{"compound": "monoclinic CoNb3Rh2", "space_group": "C2/m", "method": "GAM", "remark": "doubtful: it includes the strain energy of another functional's geometry", "mixing energy relative to NbRh and NbCo in the P2/m structure [meV atom⁻¹]": 23.89}